Compound & System & Functional & Remark & Result \\
\hline
Si0.5Ge0.5(100) (2×1) reconstruction with one F on each atom of the dimers & etch step F(g) → F (on its neighbour Ge), with none of the surface's bonds parted, though Ge-Ge is stretched to 3.0 Å (the first reaction of F• near the Si-Ge back bond of (*Ge)2(*GeF)SiF), near the site: one Ge atom starts bonded to Si at 2.38, Ge at 2.44, Ge at 2.45, Ge at 2.45 Å, 1.22 nm² cell & r²SCAN+rVV10 & its electronic state is in doubt; one random arrangement of the alloy & length of the newly formed Ge-F bond in the product 1.82 Å \\
Ge(110), with one H on each top Ge atom & etch step (*Ge)(*GeH)2GeF + F2(g) → (*Ge)(*GeH)GeF2 + *GeHF (F2 breaking the Ge-Ge chain bond), 1.36 nm² cell & r²SCAN+rVV10 & the molecule's second half may instead land elsewhere or escape & d(Ge–F), shorter of the two new bonds, product 1.76 Å; Ge-F bond length formed in the reaction, product geometry, longer of two 1.79 Å \\